First-principles data

We ran HSE06 hybrid DFT on CuAuAl2Te4 [I-42m] and found that its calculated smallest direct gap is 1.25 eV.

When a (10-11)-oriented Rb2Mo2O7 surface [P-3m1] is calculated with r2SCAN meta-GGA (remark: perhaps lowered by a distortion), the γ_surf is 0.2 J/m².

When ordered Sn0.5Ge0.5Se [R3m] is calculated with HSE06 hybrid DFT, the calculated smallest direct gap is 1.36 eV.

When Al2SnTe [I-42d] is calculated with r2SCAN+rVV10, the r2SCAN phonon thermal conductivity in the a direction at 300 K from Boltzmann transport theory is 19.28 W/(m·K), the phonon thermal conductivity along b at 300 K from r²SCAN Boltzmann transport calculations is 19.28 W/(m·K), the lattice thermal conductivity κ_L in the c direction at 300 K from the phonon BTE with the r2SCAN functional is 16.67 W/(m·K), the MFP below which phonons contribute 50% of κ_lat at 300 K (r²SCAN, BTE) is 251.5 nm, the isotropic average of the lattice thermal conductivity tensor at 300 K without isotopic disorder (phonon Boltzmann equation, r2SCAN meta-GGA) is 19.54 W/(m·K) and the four-phonon scattering fraction for heat-carrying modes at 300 K from the Boltzmann transport equation with r2SCAN is 14.4 %.